Calculated properties

formula, space group, functional, cell volume per atom [A^3/atom]
ScCaTe₂, R3̄m, r2SCAN+rVV10, 28.1
MnCu₂S₃, C2/m, DFT (r2SCAN), 17.1